Simulation summary

Crystal	Space group	Functional	Largest longitudinal e [C/m²]	Largest longitudinal d [pC/N]	Largest shear d [pC/N]	Size of hydrostatic d [pC/N]	Largest longitudinal g [mV m/N]	Largest shear thickness coupling k2 [%]
monoclinic Lu(CH₃ON)₂(HCO₂)₃	C2, monoclinic	DFT-r2SCAN	0.25	6.2	9.4	4.5	126	2.2